DFT results

crystal; space group; case; theory; remark; result
tetragonal barium titanate; No. 99; N_O defect, Wyckoff position 2c, coordinated by 2 Ti at an average distance of 1.99 Å; r2SCAN; the perfect host is probably unstable at 0 K; "nearest-neighbour N–O distance, charge state +5 1.25 Å; Δr(N) from the lattice site, q = +5 1.07 Å; nearest-neighbour N–O distance, charge state +4 1.32 Å; Δr(N) from the lattice site, q = +4 1.60 Å; nearest-neighbour N–O distance, charge state +2 1.36 Å; Δr(N) from the lattice site, q = +2 0.19 Å"
amorphous In-Ga-Zn-O (In:Ga:Zn = 1:4:1); -; "O atom (bonded to 1 In, 1 Ga and 2 Zn; 2.62 Å from the defect) at interstitial H (charge -1; as H on metal; nearest metals Ga at 1.6 Å, Zn at 2.5 Å, Ga at 2.7 Å, In at 2.9 Å and In at 3.3 Å)"; LAK on r2SCAN geometries; "such values missed their lab check; a learned potential made the glass; usually not the lowest form at this charge"; ¹⁷O QCC (C_Q) -3.13 MHz
bare Cu(111) surface; -; "reaction [C2F3O2]* + HfCl4 → Cl* + [C2F3O2]HfCl3* at a full inhibitor layer of CF3COOH (bound by CF3COOH → C2O2F3* + ½ H2; 6.1 per nm²), 1.48 nm² periodic slab, gas held at 10 Pa"; transition-state theory on optB88-vdW//r2SCAN+rVV10; "not checked against measurements; a chelated product may be lower; from a constrained structure, not a true saddle; the top may be a constrained point on the way into the layer; with estimated vibrations"; "log10 of net reaction events per site per second at 150 °C, disregarding competing reactions -15.8; log10 of net reaction events per site per second at 250 °C, disregarding competing reactions -12.7; log10 of net reaction events per site per second at 350 °C, disregarding competing reactions -10.7"
amorphous indium gallium oxide with an atomic In:Ga ratio of 2:1; -; "O atom (neighbours In at 2.13 Å (which has 6 O), In at 2.16 Å (6 O), In at 2.17 Å (6 O), In at 2.35 Å (6 O); 2.87 Å from the defect) at interstitial H (charge -1; as H on metal; nearest metals In at 1.8 Å, In at 2.2 Å, In at 2.5 Å, In at 3.0 Å and In at 3.2 Å)"; HSE06 ΔSCF on r2SCAN geometries; "not checked against measurements; a learned potential made the glass; usually not the lowest form at this charge; includes a lasting rearrangement of the glass; without the cell's charged background, about 0.2 eV higher per unit of positive charge"; ΔEB(O 1s) with respect to the pristine-film O average -0.03 eV
wurtzite GaN; P63mc; interstitial Ir, net spin 1 μB at charge +2 and 0 μB at charge +1; HISS; "one charge is never the lowest (negative U); such values missed their lab check"; "E_rel (q = +2, from the q = +1 geometry) 0.62 eV; Huang-Rhys parameter for charge state +2, from the relaxed geometry of charge state +1 14; ħω_eff, charge state q = +2, along the +2/+1 configuration coordinate 39 meV; E_rel (q = +1, from the q = +2 geometry) 0.70 eV; Huang-Rhys parameter for charge state +1, from the relaxed geometry of charge state +2 14; ħω_eff, charge state q = +1, along the +2/+1 configuration coordinate 46 meV"
free-standing wurtzite (P6_3mc) ZnO(101̄0) slab with 4 cation layers; -; bare surfaces; r2SCAN+rVV10; not checked against measurements; "σ_surf along the 3.23 Å cell vector (tension-positive convention) -1.59 N/m; surface stress in the in-plane direction orthogonal to the 3.23 Å edge of the surface cell (positive values tensile) -1.25 N/m; absolute in-plane shear surface stress parallel to the 3.23 Å cell edge 0.00 N/m"
gaseous BH2(tBu); -; name: (tert-butyl)borane; binary-encounter-Bethe (BEB) theory on Hartree-Fock orbitals with an ωB97M-V threshold; not checked against measurements; "electron-impact total ionization cross section (TICS) at 12 eV 0.203 Å²; electron-impact total ionization cross section (TICS) at 15 eV 1.20 Å²; electron-impact total ionization cross section (TICS) at 20 eV 4.18 Å²; electron-impact total ionization cross section (TICS) at 30 eV 8.73 Å²; electron-impact total ionization cross section (TICS) at 50 eV 12.5 Å²; electron-impact total ionization cross section (TICS) at 70 eV 13.3 Å²"
aqueous-phase ligand exchange equilibrium [Fe(H₂O)₆]³⁺ + C₅H₅N ⇄ [Fe(C₅H₅N)(H₂O)₅]³⁺ + H₂O; -; ligand, in any protonation state: pyridine; ωB97M-V/SMD//B3LYP-D4 with 12 explicit outer waters; "this method missed its lab check; the method's mean absolute error on like measurements is 1.8 log units"; "decadic logarithm of the complexation constant at 25 °C 1.2; ΔG°_rxn(25 °C) -6.9 kJ mol⁻¹"
wurtzite GaN with 4.17% Y on the cation sublattice; -; zero stress, single Ga₄₆Y₂N₄₈ SQS, homogeneous polarization switching via the nonpolar h-BN-like phase; LDA; "the same calculation in r2SCAN+rVV10 missed its lab check; real films switch at far lower fields"; "Ec,int from the path's maximum slope, forward direction 39.0 MV/cm; backward intrinsic coercive field (maximum-slope estimate from the switching path) 39.0 MV/cm"
gas-phase ion-pair formation e⁻ + AlH(OSiMe3) → Al(OSiMe3)⁺ + H⁻ + e⁻; -; -; CCSD(T)//ωB97X-D3(BJ); not checked against measurements; 0 K thermochemical limit for the reaction 9.29 eV
diamond-cubic germanium; No. 227; Cr_Ge defect, charge state -1, 3 unpaired electrons, free-carrier scattering neglected; r2SCAN + T-matrix and Boltzmann transport; "this method missed its lab check on dopants that give free carriers; leaves out scattering by the defect's spin or reorientation"; "n_defect for a 10% reduction in κL at 300 K 1.4e+18 cm^-3; n_defect for a 50% reduction in κL at 300 K 4.4e+19 cm^-3"
splitting of surface-bound Ta(HI)(NH)I₄ into surface-bound Ta(NH)I₄ and HI on the nitrogen-terminated (101̄1) face of the epsilon phase of TaN; -; -; harmonic transition-state theory on rev-vdW-DF2; "this method missed its lab check on barriers; a reactant or product has no intact minimum; further bonds break past the saddle"; log10 kb (s⁻¹ per site, unit coverages) at 300 °C -14.7
SiCl₄ precursor or reactant on an unpassivated monoclinic HfO₂(1̄11) surface; -; coverage 0.76 per nm², reacted: split into SiCl3 (on Hf and O) and Cl (on Hf), 1 Si-Cl bond opened; ωB97M-V//r2SCAN+rVV10; "not checked against measurements; other products may be lower"; reactive adsorption energy from the gas (negative if exothermic) -3.15 eV
c-indium oxide; -; Oᵢ defect, spin-polarized, total moment 0 μB at charge state +2 and 1 μB at charge state +1, not the lowest-energy structure but a metastable one at charge state +2; r2SCAN; "one vibration describes it poorly; one charge would lose its carrier to a band; such values missed their lab check"; "ħω_eff, charge state q = +2, along the +2/+1 configuration coordinate 44 meV; ħω_eff, charge state q = +1, along the +2/+1 configuration coordinate 29 meV"
dissociation of an isolated OsF₄ molecule into OsF₃ and F⁻ upon capture of a free electron; -; -; ωB97M-V//ωB97X-D3(BJ); "not checked against measurements; a ground state's spin is unsure"; 0 K thermochemical limit for the reaction 0.86 eV
polar Pca2₁ phase of HfO₂ with 6.25 cat.% Co and compensating vacancies on 3.12% of O sites; -; all stresses relaxed to zero, one SQS model Hf₃₀Co₂O₆₂, homogeneous (not domain-wall) switching with polar and spacer layers swapped; HSE06 on r2SCAN+rVV10 geometries; -; calculated electronic band gap (at the transition state) 4.42 eV